- unmodified α-Al₂O₃(0001) surface, reaction Al* + Hacnac(g) → Al(acnac)* + H* (on O) (acnac = 4-iminopent-2-en-2-olate) at a top Al atom (originally bonded to 3 O), lateral cell area of 1.37 nm²: r²SCAN+rVV10 (remark: not checked against measurements) reaction energy of the ligand's uptake -3.13 eV
- 5-coordinate surface site on α-AlF₃(011̄2), reaction Al* + F* + SiCl4(g) → AlCl* + SiFCl3(g) at a top Al atom (originally bonded to 5 F), lateral cell area of 1.92 nm²: ωB97M-V//r²SCAN+rVV10 (remark: not checked against measurements; a state may be metastable) reaction energy of the ligand's uptake 0.44 eV